Within CAM-B3LYP, AsFSe [#11] is found to have a computed smallest direct gap of 4.994 eV.
cesium borohydride [#216] was studied in DSH, where its computed smallest direct gap equals 9.348 eV.
Within r2SCAN, AsCa2PRb2 [#99] is found to have a computed smallest direct gap of 2.094 eV.
Within TPSSh, Al2AsSb [#160] (+2% uniaxial strain parallel to [0001]) is found to have a computed smallest direct gap of 1.127 eV.
Within DD-RSH-CAM, Ba4CaSe5 [#166] is found to have a computed smallest direct gap of 3.420 eV.
Al5As3P2 [#119] (pressure: 3 GPa) was studied in HSE06, where its computed smallest direct gap equals 2.192 eV.
HfO8TiZr2 [#121] ((001) in-plane biaxial strain of -1%) was studied in GW (G₀W₀@r2SCAN), where its computed smallest direct gap equals 5.756 eV.
Nb2O8SrTi [#12] (constrained to the SrGeNb2O8 lattice) was studied in HSE06, where its computed smallest direct gap equals 4.622 eV.
Within PBEsol0, AlB2N3 [#8] ((001) in-plane biaxial strain of -1%) is found to have a computed smallest direct gap of 5.293 eV.
Within HSEsol, Ag2CdGeSe3Te [#8] ((010) in-plane biaxial strain of +1.6%) is found to have a computed smallest direct gap of 0.575 eV, an energy relative to the unstrained cell of 3.547 meV/atom and a mean in-plane stress, positive in tension of 1.320 GPa.
Ag2GeMgSe4 [#121] was studied in r2SCANh, where its computed smallest direct gap equals 1.214 eV.
Within HSE06, GaInPSb [#17] is found to have a computed smallest direct gap of 0.446 eV.